First-principles data

DD-PBE0 on HSE06 geometries gives Al on Ga's site next to Mn on Ga's site in wurtzite GaN (P63mc) (charge -1, spin 5/2, about C1 symmetry, nucleus: Mn with 4 N at 2.07 to 2.08 Å, part of the defect and with the most spin) (remark: transition-metal guests' couplings missed their lab check; the orbital term is left out, and may be large) an isotropic part of the manganese-55 hyperfine interaction of -104 MHz and a ⁵⁵Mn dipolar HFC constant (A∥ − A_iso)/2 of 0.28 MHz.